1. W self-diffusion along the Σ13 (510)[001] symmetric tilt grain boundary in bcc W: DFT (PBEsol) (remark: the same calculation in r2SCAN missed its lab check) formation energy of a W vacancy, E_f^vac 1.71 eV, formation energy E_f of the W self-interstitial defect 1.89 eV